First-principles data

[PBEsol] Mg2GeSiO6 (space group R3): formation energy per atom = -2.56 eV/atom
[PBEsol] ilmenite-type cadmium metastannate, uniaxially strained by +1.6% along [0001]: mean ε_trans = -0.379 %
[LDA] 3R-niobium(IV) selenide, under biaxial strain of -4.5% in the (0001) plane: N(E) within ~0.2 eV of EF = 0.854 states/eV per atom, Fermi velocity averaged over the Fermi surface = 2.505 10⁵ m/s
[LAK] Sc3Al2InN6 (space group P-1), P-1 order with 36% unlike pairs (remark: doubtful: it includes the strain energy of another functional's geometry): formation energy per atom = -1.36 eV/atom
[GW (G0W0 from PBE)] cubic tungstia, uniaxially strained by -2% along [110]: computed band gap = 0.99 eV; vs observed: WO3 (P21/c): band gap 2.6 eV (n-type)
[PBEsol] Na2TiMoO6 (space group R3), -1.5% biaxial strain in the (0001) plane: cell parameter a = 5.314 Å, cell length c = 13.54 Å, theoretical density = 4.301 g/cm³, mean nearest-neighbor separation = 1.924 Å, shortest Na nearest-neighbour distance = 2.339 Å, distance from sodium to the furthest atom in its first coordination sphere = 2.515 Å
[PBE+rVV10L] LuCuSn (space group No. 186), under biaxial strain of +1.6% in the (10-10) plane, other dimensions fixed: N(E) within ~0.2 eV of EF = 0.155 states/eV per atom
[r²SCAN] ordered Sn₀.₅Si₀.₅O₂ (space group No. 65), under biaxial strain of -2% in the (001) plane (remark: without LO-TO splitting): highest-frequency Γ mode without LO–TO splitting = 901 cm^-1
[SevenNet-0 (machine-learned potential)] TaInO2 (space group P-6m2): G_Hill = 22.09 GPa, E_VRH = 62.34 GPa, C11 = 210.6 GPa, C12 = 138.8 GPa, C13 = 30.45 GPa, C33 = 236.3 GPa
[GW (G0W0 from PBE)] lanthanum strontium aluminate (SrLaAlO₄) (space group No. 107): computed band gap = 5.08 eV
[PBEsol] zinc-blende Si₀.₅Ge₀.₅: G_Hill = 57.34 GPa, E_VRH = 139.5 GPa, E − EWZ = -11.98 meV atom⁻¹, Poisson's ratio (Voigt–Reuss–Hill average) = 0.217, estimated Vickers hardness (empirical correlation) = 8.658 GPa
[PBEsol] HgIn2S4 (space group I-4): formation energy per atom = -0.49 eV/atom
[MACE-MPA-0 (machine-learned potential)] NaLiSn₄O₆ (space group No. 164): C11 = 130.7 GPa, C12 = 61.54 GPa, C13 = 6.08 GPa, C33 = 16.28 GPa, C44 = -2.55 GPa
[PET-MAD-S 1.6 (machine-learned potential)] ordered ZnS₀.₅Se₀.₅ (space group No. 8): formation energy per atom = -0.94 eV/atom
[LDA] In2GaSb3 (space group I-4m2): G_Hill = 24.83 GPa, E_VRH = 63.71 GPa, C11 = 85.36 GPa, C12 = 23.43 GPa, C13 = 37.52 GPa, C33 = 72.39 GPa
[r²SCAN] MoSSe, two-dimensional crystal, both in-plane lattice constants changed by -3% (remark: without LO-TO splitting): highest-frequency Γ mode without LO–TO splitting = 437 cm^-1